Ca2SnTe3 in Immm, No. 71 by r2SCAN + SOC (remark: The undoped crystal's own electrons and holes change the coefficient by 10 μV/K or more up to 10¹⁸ per cm³ at 900 K, and the second set's often at heavier doping and lower temperature too. Those values hang on the gap, and on giving electrons and holes the same relaxation time. r2SCAN usually makes a gap too narrow. HSE06 gives these bands a gap of 1.51 eV) => thermoelectric power of the undoped crystal at 600 K -404 μV/K, thermoelectric power of the undoped crystal at 900 K -284 μV/K
O6SrTa2 in P4/mmm, No. 123, hole carriers by HSE06 + SOC => Seebeck coefficient α for a doping density of 1e+18/cm³ at 900 K 822 μV/K, Seebeck coefficient α for a doping density of 1e+19/cm³ at 900 K 623 μV/K, Seebeck coefficient α for a doping density of 1e+20/cm³ at 900 K 425 μV/K, Seebeck coefficient α for a doping density of 1e+21/cm³ at 900 K 229 μV/K
B6O12SZn4 in I-43m, No. 217, B(1s) photoemission peak, reference: ZrB2, in space group 191 by r2SCAN => core-level binding energy referenced to the VBM 189.76 eV, core-level binding energy shift 1.86 eV, initial-state contribution to the core-level shift -1.01 eV, final-state contribution to the core-level shift 2.87 eV
AuF4K in I4/mcm, No. 140 by r2SCAN => potassium phonon band centre 136 1/cm, gold phonon band centre 140 1/cm, fluorine phonon band centre 298 1/cm
LiMnO2 in Pmmn, No. 59 by r2SCAN+U => shortest Mn–O bond length 1.90 Å, shortest Li–O bond length 2.04 Å
Sr6BiAl(BO3)6 in R-3, holes by r2SCAN + SOC => Seebeck coefficient α for a doping density of 1e+18/cm³ at 300 K 705 μV/K, Seebeck coefficient α for a doping density of 1e+19/cm³ at 300 K 507 μV/K, Seebeck coefficient α for a doping density of 1e+20/cm³ at 300 K 308 μV/K, Seebeck coefficient α for a doping density of 1e+21/cm³ at 300 K 105 μV/K
InS in Pnnm, No. 58, hole carriers by r2SCAN + SOC => Seebeck coefficient α for a doping density of 1e+18/cm³ at 300 K 498 μV/K, Seebeck coefficient α for a doping density of 1e+19/cm³ at 300 K 302 μV/K, Seebeck coefficient α for a doping density of 1e+20/cm³ at 300 K 128 μV/K, Seebeck coefficient α for a doping density of 1e+21/cm³ at 300 K 35 μV/K
Cu2Mg7O9 in P-1, No. 2 by HSE06 => electronic part of the relative permittivity (ε_el) 3.49, refractive index (RI) 1.87, optical anisotropy Δn 0.119, reflectivity below the band gap 0.092, electronic part of the polarisability (α_el) 18.3 Å³ per formula unit
S3V2 in P-1, No. 2 by HSE06 => electronic part of the relative permittivity (ε_el) 11.8, refractive index (RI) 3.44, optical anisotropy Δn 0.465, reflectivity below the band gap 0.302, electronic part of the polarisability (α_el) 16.1 Å³ per formula unit
FNZn2 in I-42d, No. 122 by r2SCAN => n_o 2.146, index of refraction for c-polarized light 2.131
chalcopyrite CuGaS2 in I-42d, holes by PBEsol on HSE06 bands + SOC => maximum phonon energy 48 meV
YCuF5 in C2/c by r2SCAN (remark: without LO-TO splitting) => highest optical phonon frequency at Γ 584 1/cm